Calculated properties

* fluorinated monoclinic HfO2(001), with 7.6 bridging F per nm², surface Hf atom (bonded to 4 O and 2 F, and to O of the adsorbate; 1.1 Å below the adsorbate-free surface's top heavy atom) beside intact adsorbed N2O, coverage 0.95 per nm²: PBEsol ΔSCF on r2SCAN+rVV10 geometries (remark: its lab check passed, but had no case like this; one of several forms of this termination; the surface is metastable, as it has a lower form; its calibration, in a metal, may not carry over; less sure for a transition metal in a compound) core-level Hf 4f7/2 binding energy (from the vacuum level of the adsorbate-free surface, calibrated to one measured line) 22.35 eV